Computed values

With PW91, we obtain for As at the Ge position (site 1 of 4) in SnGe4Si7 (space group No. 1) (1 in 8) a calculated max. energy gap near E_F of 0.278 eV and a calculated E_LUMO − E_HOMO of 0.000 eV.